Calculations on S at the Σ5 symmetric tilt grain boundary on the (310) plane with [001] tilt axis in fcc Au (one solute per 0.54 nm² of boundary area) with DFT-r2SCAN (remark: this method missed its lab check) yield a segregation energy from a substitutional site in bulk Au (negative if bound) (most stable site) of -0.81 eV.